Formula, Symmetry, Case, Method, Result, experimental value
SiO2, #182, -, optB86b-vdW, calculated band gap 5.4 eV, SiO2 (amorphous): band gap 8.8 eV (photoconductivity threshold taken as the gap)
C10H6Se2, P-1, +1% biaxial strain in the (001) plane, r²SCAN+D3(BJ), "energy relative to the unstrained cell 0.203 meV/atom; mean in-plane stress, positive in tension 0.252 GPa", -
SeO2, #19, "+2.4% shear, axes [100] and [001]", r²SCAN+D3(BJ), energy relative to the unstrained cell 0.467 meV/atom; shear stress 0.406 GPa, -
PdNb2S6, C2/m, +1% uniaxial strain along [010], r²SCAN+D3(BJ), "density of states within about 0.2 eV of the Fermi level 0.120 states/eV per atom; energy relative to the unstrained cell 0.978 meV/atom; uniaxial stress, positive in tension 1.739 GPa", -
Fe5Co2Ni, #160, +1.2% (0001) biaxial strain, DFT (PBEsol), volume 11 Å³ per atom, -
Au5In2Sn2, #164, -, WC, density of states within about 0.2 eV of the Fermi level 0.347 states/eV per atom, -
Au6InGe, #69, -, MGGAC, density of states within about 0.4 eV of the Fermi level 0.304 states/eV per atom, -
BaCu2Al, #166, -, SevenNet-l3i5 (machine-learned potential), energy of formation -0.2 eV per atom, -